* Ga3TeSeS, sheet, +0.75% biaxial strain in its plane: DFT (LDA) hole mass (harmonic mean over directions) 0.215 m_e, energy relative to the unstrained cell 0.820 meV/atom, mean in-plane stress, positive in tension 0.700 N/m
* defect chalcopyrite HgGa₂Se₄, uniaxial [001] strain of +0.75%: DFT-PBEsol hole mass (harmonic mean over directions) 0.210 m_e, energy relative to the unstrained cell 0.110 meV/atom, uniaxial stress, positive in tension 0.228 GPa
* Mg₂ZrSnO₆ (space group I4/m): DFT-PBEsol (remark: doubtful) hole mass (harmonic mean over directions) 1.299 m_e
* Hf₂ZrSe₆, two-dimensional crystal: GLLB-SC hole mass (harmonic mean over directions) 0.209 m_e